First-principles data

DD-PBE0 on HSE06 geometries run on Si, complex formed by oxygen at an interstitial site and a vacancy (O(i)–V(Si)), charge -1, spin 1/2, about C2v symmetry, nucleus: Si with 4 Si at 2.35 to 2.36 Å, 3.94 Å from the atom with the most spin, mean of 4 alike (remark: the isotropic part lacks core polarization) finished: isotropic ²⁹Si hyperfine coupling a = -15.6 MHz, axial ²⁹Si hyperfine coupling b (A∥ = a + 2b) = -2.09 MHz